{"formula": "pyrite-type SiO2", "case": "under an applied pressure of 8 GPa", "xc": "optB88-vdW", "effective mass of electrons [m_0]": 0.41, "observed": "SiO2 (amorphous): electron mass 0.5 m_e (film, tunnelling effective mass, thermally grown thin oxide, Fowler-Nordheim tunnelling)"}
{"formula": "Ti2PbBaO6", "sg": "Pmm2, #25", "case": "(010) in-plane biaxial strain of +0.8%", "xc": "PBE", "remark": "doubtful: it relaxed to a cell whose proportions differ from the given one's by over 8%", "effective mass of electrons [m_0]": 0.87}
{"formula": "defect chalcopyrite In2CdTe4", "sg": "I-4, #82", "xc": "rSCAN", "effective mass of electrons [m_0]": 0.13, "observed": "electron mass 0.15 m_e (approximate, nearly independent of composition across the CdIn2Se4-In2CdTe4 alloys, thermoelectric power)"}
{"formula": "InAlO3", "sg": "R3c", "case": "+1.5% biaxial strain in the (0001) plane, other dimensions held", "xc": "PBE", "effective mass of electrons [m_0]": 0.26}